Computed values

Crystal, Functional, Remark, Calculated Tauc gap [eV], Refractive index at 633 nm
glassy Al0.65Si0.35O0.786N0.593, r2SCAN with HSE06's shift, a learned potential made the glass, 4.909, 1.828